{"compound": "HfSSe (Se-Hf-S from the bottom) on ZrS2 bilayer in AbC AbC stacking", "system": "stacking listed bottom to top, anions in uppercase, layers strained to a common in-plane lattice constant", "method": "HSE06-D3(BJ) on r2SCAN+rVV10 geometries", "remark": "not checked against measurements", "electrostatic potential step (vacuum above minus below) [mV]": 47.9}
{"compound": "SnSSe on PtSe2 with the S plane at the interface (S-Sn-Se upward), AbC BcA stacking", "system": "stacking listed bottom to top, anions in uppercase, layers strained to a common in-plane lattice constant", "method": "HSE06-D3(BJ) on r2SCAN+rVV10 geometries", "remark": "not checked against measurements", "electrostatic potential step (vacuum above minus below) [mV]": 304.1}